[PBE+U] Bi2Mn2Al2O9 (Pbam): formation energy from the elements = -2.37 eV per atom
[DFT-PBEsol] TiCo6Ge3Si3 (P-6m2), at 6 GPa: net magnetic moment μ = 0.04 μB per atom